Computed values

When an O atom (bonded to 4 Zn; 3.03 Å from the defect) at an O vacancy (charge +2; the missing O was bonded to 2 In and 2 Zn; nearest metals Zn at 2.1 Å, In at 2.3 Å, In at 2.5 Å, Zn at 3.0 Å and Zn at 3.1 Å) in amorphous In-Zn oxide (In:Zn = 1:1) is calculated with LAK on r²SCAN geometries (remark: such values missed their lab check; a learned potential made the glass), the ¹⁷O quadrupolar coupling constant C_Q is 3.01 MHz.

When the reaction MoF3Cl(g) + e⁻ → MoF2Cl⁺(g) + F⁻(g) + e⁻ is calculated with ωB97M-V//ωB97X-D3(BJ) (remark: not checked against measurements), the Eth (thermochemical, 0 K) is 10.48 eV.

When the first transition state in the aqueous cleavage of the Si-Si bond of Si(SiH3)(OH)2-SiH3 (a cluster model of silicon) by water (helped by F⁻) (3 further explicit waters, etchant at 1 mol/L, associative path; at this point: Si-O forms and H transfer) is calculated with B3LYP-D4/C-PCM, the Si–Si(leaving group) distance is 2.356 Å, the abs(ν_imag) is 119 cm-1, the Si···O distance for the bond being formed is 2.129 Å and the forming bond–leaving group bond angle is 85 deg.

We ran ωB97X-D3(BJ) on the reactant complex of the gas-phase reaction HfCp2Cl2 + Si(O)(OSiH3)2 → Hf(OSi(OSiH3)2(cyclo[CHCHCHCHCH]))CpCl2 (singlet; second reactant: a molecular model of a silanone, which is an Si=O; surface modeled: silica) and found that its Hf-C internuclear distance for the bond broken in going from reactants to products is 2.46 Å, its Mayer bond index of the Hf-C bond that the reaction cleaves is 2.06, its r(Hf–O) for the bond made in the reaction is 4.03 Å, its hafnium-oxygen bond order from Mayer analysis for the bond that the reaction forms is 0.00, its r(Si–C) for the bond made in the reaction is 3.79 Å and its silicon-carbon bond order from Mayer analysis for the bond that the reaction forms is 0.00.

When one Kr atom in a-HfSiO4 (at one cell's lowest site, centred 2.77 Å from the nearest atom of the undisturbed glass, closest contact Kr to O 2.85 Å) is calculated with r²SCAN+rVV10 (remark: not checked against measurements; a learned potential made the glass), the solution energy E_sol (gas-phase reference, negative = bound) is 0.14 eV and the ZPE correction to the solution energy is 0.02 eV.

We ran RPBE//rev-vdW-DF2 on the reaction NiCp(NO)* → Ni(NO)* + (Cp)* on Ni-terminated δ-Ni2Si(100) (axes b < a < c) (remark: this method puts whole depositions too far uphill) and found that its energy change of the surface reaction, each species adsorbed on its own is 0.07 eV.

We ran rev-vdW-DF2 on an adlayer of atomic Al on Al/Sc-terminated Al3Sc(111) (1.16 nm² cell) and found that its work function Φ at 0.9 nm⁻² is 4.37 eV, its mean Bader partial charge summed over each adsorbate, at 0.9 adsorbates per square nanometer is 0.05 e, its work function Φ at 13.8 nm⁻² is 4.29 eV, its mean Bader partial charge summed over each adsorbate, at 13.8 adsorbates per square nanometer is -0.06 e and its work function Φ at 16.4 nm⁻² is 4.20 eV.

We ran r²SCAN on a Zn atom (bonded to 4 O; 3.08 Å from the defect) at an O vacancy (charge 0; the missing O was bonded to 1 In and 3 Zn; nearest metals Zn at 1.6 Å, Zn at 1.7 Å, In at 2.2 Å, Zn at 2.6 Å and Zn at 3.1 Å) in amorphous In-Zn oxide (In:Zn = 1:5) (remark: not checked against measurements; a learned potential made the glass; with the core hole its sign may differ) and found that its Zn 1s binding energy shift in the initial-state approximation, relative to the Zn mean in the pristine film is 0.14 eV and its defect-induced initial-state shift in the Zn 1s binding energy of the same atom is 0.00 eV.

When the process e⁻ + CH2FCH2 → CH2FCH⁻ + H (DEA, gas phase, product anion as loosely associated fragments) (parent molecule: 2-fluoroethyl radical) is calculated with ωB97M-V//ωB97X-D3(BJ) (remark: not checked against measurements), the Eth (thermochemical, 0 K) is 2.62 eV.

When LaPd5 in P6/mmm (r2SCAN structure) is calculated with r²SCAN, the ρ₀λ product along a (constant mean free path approximation) is 15.2 ×10⁻¹⁶ Ω m², the c-axis ρ₀λ figure of merit in the constant-mean-free-path approximation is 8.25 ×10⁻¹⁶ Ω m² and the ratio λ/⟨σ⟩ of mean free path to direction-averaged conductivity (constant λ) is 11.9 ×10⁻¹⁶ Ω m².

We ran rev-vdW-DF2 on Al(N(CH3)2)2(EtCp) adsorbed on Al-terminated RuAl(100) (remark: this method missed its lab check) and found that its ΔE_ads (negative for stable adsorption) is -3.29 eV and its energy of formation from Al(s), CH4(g), NH3(g) and H2(g) is 7.03 eV.

When Mo(NMe2)4 adsorbed on TiN(111), with a full layer of O in the places of the next N, and H on one O in three (coverage 1.08 per nm², intact) is calculated with r²SCAN+rVV10 (remark: an idealized termination; at best metastable, as a reacted form is lower in r2SCAN+rVV10), the energy cost of deforming the surface to its adsorbed geometry is 0.08 eV, the adsorbate preparation energy is 0.20 eV, the interaction energy of the deformed adsorbate and surface is -1.38 eV and the change in nonlocal dispersion energy on adsorption is -0.71 eV.

When the gas-phase reaction MoO2Br2 + SiH(NH2)3 → MoH(O)2Br + SiBr(NH2)3 (second reactant: a molecular model of a hydride on nitride; surface modeled: silicon nitride) is calculated with ωB97X-D3(BJ), the ΔS of reaction at 1 bar and 298 K is 10.1 J/(mol K) and the ZPE correction to ΔH_rxn is -2.6 kJ/mol.

When the V_N–Ge_Si center in beta-silicon nitride (on the N site with 3 Si neighbours at a mean 1.74 Å, net spin 1 μB at charge -2 and 0 μB at charge -3, in a metastable form at charge -3) is calculated with r²SCAN (remark: such energies were too low in their lab check), the vertical electron photoionization energy of the defect in charge state -3 is 1.78 eV and the vertical emission energy for recombination of a valence band hole with the defect in charge state -3 is 3.21 eV.

When the reaction H* + H* → H2(g) (recombinative desorption) at two neighbouring rebonded atoms at a step's foot (Ge-H and Ge-H) on H-covered Si(001)-2×1 with rebonded SB steps (4.73 nm² cell) is calculated with rev-vdW-DF2//r²SCAN+rVV10 (remark: not checked against measurements), the energy of reaction to the separated products is 1.50 eV.

When the reactant complex of the gas-phase ligand exchange MoCl5 + Al(CH3)3 → Mo(CH3)Cl4 + Al(CH3)2Cl (doublet) is calculated with PBE0-D3(BJ)//ωB97X-D3(BJ) (remark: not checked against measurements), the enthalpy minus the summed enthalpies of the isolated reactants, all at 298 K is -37.4 kJ/mol.

We ran PBE0-D3(BJ) on gaseous [Ba(NEt2)2]2 and found that its permanent electric dipole moment is 0.00 D, its highest occupied molecular orbital (HOMO) energy is -4.57 eV, its theoretical ΔE_HOMO-LUMO is 3.80 eV, its E_ZPVE is 1432.4 kJ/mol, its S°(298 K) is 878 J/(mol K) and its harmonic vibrational frequency of the most intense IR band is 2919 cm-1.

We ran DD-PBE0 on HSE06 geometries on the V_Zn–Cu_Zn center in B4 zinc oxide (charge -1, spin 1, about Cs symmetry, nucleus: Zn with 4 O at 1.96 to 2.01 Å, 3.28 Å from the atom with the most spin, mean of 2 alike) and found that its zinc-67 nuclear quadrupole coupling constant (NQCC) is 6.92 MHz and its local spin population from Voronoi analysis is 0.001 electrons.

When the surface reaction Mo(CH2CHCH2)3_ads → Mo(CH2CHCH2)2_ads + CH2CHCH2_ads over Mo(110) is calculated with RPBE//rev-vdW-DF2 (remark: this method puts whole depositions too far uphill), the energy change of the surface reaction, each species adsorbed on its own is -1.07 eV.

When the reaction AsH3(g) + Cl* → AsH2* + HCl(g) (exchange with a surface group; the two bonds swap partners) at a surface Si atom on Cl-saturated Si(001)-(2×1) surface (2.36 nm² cell) is calculated with HSE06-D3(BJ)//r²SCAN+rVV10 with a CCSD(T) cluster correction (remark: not checked against measurements; includes a rearrangement after desorption), the gaseous product desorption energy is -0.20 eV.

When Sn4AuNi2 in R-3m (r2SCAN structure) is calculated with PBEsol, the ballistic conductance per unit area across the (0001) plane is 0.457 ×10¹⁵ S/m², the ballistic conductance per unit area across the (10-10) plane is 0.692 ×10¹⁵ S/m², the ballistic conductance per unit area across the (11-20) plane is 0.671 ×10¹⁵ S/m² and the ballistic conductance per unit area across the (10-11) plane is 0.691 ×10¹⁵ S/m².

We ran rev-vdW-DF2 on Pt(acac) adsorbed on Si-terminated PtSi(011) (axes b < a < c) (acac: acetylacetonate) and found that its Bader net charge Q_ads is -1.80 e, its adsorption-induced work function shift Δφ for a surface area of 1.58 nm² per adsorbate is -0.62 eV and its ω_max of the adsorbate (harmonic) is 3077 cm-1.

When an O atom (bonded to 2 Ga and 1 Zn; 3.04 Å from the defect) at an O vacancy (charge 0; the missing O was bonded to 2 In and 1 Ga; nearest metals In at 1.7 Å, In at 2.1 Å, Ga at 2.4 Å, Ga at 3.1 Å and Ga at 3.4 Å) in amorphous InGaZnO4 generated with a cooling rate of 270 K/ps is calculated with r²SCAN (remark: such values missed their lab check; a learned potential made the glass; the structure isn't a minimum in HSE06), the ¹⁷O quadrupolar coupling constant C_Q is 4.34 MHz and the quadrupolar asymmetry is 0.72.

We ran optB88-vdW//rev-vdW-DF2 on SiH2OC(CH3)(CHC(CH3)(O))(ads) on Ru(0001) (remark: the same calculation in rev-vdW-DF2 missed its lab check) and found that its ΔE_form (ref. CH4(g), H2O(g), SiH4(g), H2(g)) is 1.52 eV.